Formula; Case; Theory; Remark; Result
dissociation of adsorbed CH3OH to adsorbed CH3 and OH on the Ru(0001) surface with PF3 preadsorbed at a coverage of 2.9 nm⁻²; in-plane cell area 1.02 nm²; RPBE//rev-vdW-DF2; not checked against measurements; energy of reaction with all species adsorbed separately -0.38 eV
elementary step CHCHC* → CHC* + CH* over Mo/Si-terminated MoSi2(110) (tetragonal phase); -; r2SCAN+rVV10//rev-vdW-DF2; not checked against measurements; energy of reaction with all species adsorbed separately 0.15 eV
H/4H-SiC(000-1) at a coverage of one H on every surface C site; "etch step (*Si)CH3 + *Si-H → *Si-*Si + CH4(g) (CH4 leaving, with a neighbour's H; once the site has reacted with 2 H2), simulation cell of 0.98 nm²"; rev-vdW-DF2//r2SCAN+rVV10; "not checked against measurements; may include the relief of strain in an etched pit; on the hexagonally stacked one of this polytype's two terraces; other bonds change too"; reaction energy with the products still on the surface, before desorption -1.08 eV
hydroxylated tetragonal SrTiO3(001), SrO-ended, with 3.3 OH that bridge two Sr and 3.3 lattice OH per nm²; etch step *Sr + *OH + HF(g) + HF(g) → *Sr-F + HF(g) + H2O(g) (HF turning OH into H2O, with a second HF as the proton's relay, with its F going to Sr), 1.21 nm² cell; rev-vdW-DF2//r2SCAN+rVV10; "not checked against measurements; other bonds change too; the surface is metastable, as it has a lower form"; "energy of reaction between the separated reactants and the separated products -0.09 eV; ΔE from separated reactants to adsorbed products, prior to desorption -2.75 eV"
(001)-(2×1) surface of Ge, clean away from the reaction site; "reaction Si2H5* → SiH(SiH3)* + H* (decomposition of an adsorbed fragment; the group's H moves to a surface Ge atom that is bonded to its site, and its Si atom bonds to a surface Ge atom that is bonded to its site) at neighbouring atoms of two dimers in one row (Ge-Si2H5 and Ge-H), A = 2.56 nm² per surface cell"; rev-vdW-DF2//r2SCAN+rVV10; "not checked against measurements; a state with two lone dangling bonds may have a lower, spin-polarized form"; reaction energy (ΔE_rxn) 0.17 eV
reaction Ir(hfac)(CO)2* + H* → Ir(CO)2* + Hhfac* on Ir(211); Hhfac: hexafluoroacetylacetone (enol), hfac: hexafluoroacetylacetonate; r2SCAN+rVV10//rev-vdW-DF2; this method puts whole depositions too far uphill; energy of reaction with all species adsorbed separately -0.37 eV
the reaction Al(N(CH3)2)I2* → Al(N(CH3)2)I* + I* on Al/Cu-terminated η2-CuAl(001) (axes b < c < a); -; r2SCAN+rVV10//rev-vdW-DF2; this method puts whole depositions too far uphill; energy of reaction with all species adsorbed separately -0.06 eV
hydroxylated α-Al2O3(0001) with 15.3 bridging OH per nm²; "reaction O-H* + O-Al(OiPr)2* → (O)2Al(OiPr)* + iPrOH (later ligand exchange; following O-H* + Al(OiPr)3 → O-Al(OiPr)2* + iPrOH; the grafted Al is bonded to one O and two OH of the surface), in-plane supercell area of 1.37 nm²"; RPBE//r2SCAN+rVV10; not checked against measurements; "reaction energy to the separated products -0.37 eV; ΔE_rxn to the separated products at the best site found -0.35 eV; ΔE_r to the adsorbed state, before desorption -0.40 eV; desorption energy E_des of the gaseous product 0.03 eV"
H2 dissociation (H2* → 2 H*) on Mo(110) with 3.6 preadsorbed PF3 per nm²; in-plane cell area 1.12 nm²; rev-vdW-DF2; "not checked against measurements; it may split as it lands"; energy of reaction with all species adsorbed separately -0.92 eV
amorphous GeSe; reaction Ge-Ge + HCl → Ge-Cl + H-Ge of one molecule with one Ge-Ge bond, at one 2.6 Å bond picked for a low transition state, with the attacked Ge bonded to 3 Se and 1 Ge, and the leaving Ge to 2 Se and 1 Ge at angles of 92° and 93° to the bond; rev-vdW-DF2 on r2SCAN+rVV10 geometries; "the same calculation in r2SCAN+rVV10 missed its lab check on reaction energies; a learned potential made the glass; the attacked bond doesn't fully break"; E(product) − E(empty glass) − E(free molecule) 0.45 eV
phosphosilicate glass (PSG) with P:Si = 1:8 (Si32P4O74 model); reaction P-O + CH3OH → P-OCH3 + H-O of one molecule with one P-O bond, at one 1.59 Å bond between the attacked P (bonded to 4 O) and the leaving O (bonded to 1 P and 1 Si, bond angle 136°), selected for its low transition state; PBE0-D3(BJ) on r2SCAN+rVV10 geometries; "the same calculation in r2SCAN+rVV10 missed its lab check on reaction energies; the glass is a bond-switching model"; E(product) − E(empty glass) − E(free molecule) -0.78 eV
SiI3OCH(CH3)2* fragmentation step giving CH3CH(CH3)O* + SiI3* on a Ti5Si3(0001) slab with an Si/Ti mixed termination; -; rev-vdW-DF2; "not checked against measurements; the program warned about an electronic state; an adsorbate has partly split"; energy of reaction with all species adsorbed separately -2.10 eV